Computed values

Within r2SCAN on r2SCAN+rVV10 geometries, an N atom (in C10H29N5Ta; bonded to 2 C and Ta, and to Si of the surface; N-C 1.50 to 1.51 Å, N-Ta 2.25 Å, N-surface Si 1.84 Å) of reacted Ta(NMe2)5 (split into C8H23N4Ta (on N and Si), H (on N) and C2H6N (on Si)) on clean β-Si3N4(0001) surface (coverage 0.67 × 10¹⁴ cm⁻²) (remark: the surface is metastable, as it has a lower form; other products may be lower) is found to have a Bader charge of N (ground state) of -1.47 e, a Bader charge of N (with the core hole, counting its charge) of -1.31 e and an adsorbate's gain of Bader electrons with the core hole (which overstates the charge transfer) of 0.20.